Computed values

lithium cobalt fluoride (LiCoF4) (space group I4_1md), element: Co; r2SCAN+U+V (U and V by linear response); band gap by r2SCAN+U+V: 3.48 eV
CdCl2-type NiCl2, element: Ni; r2SCAN+U+V (U and V by linear response); band gap by r2SCAN+U+V: 4.27 eV [lab value: band gap = 4.7 eV]
rubidium chromium sulfide (Rb6Cr5S8) (space group I4mm), element: Cr; r2SCAN+U+V (U and V by linear response); band gap by r2SCAN+U+V: 2.11 eV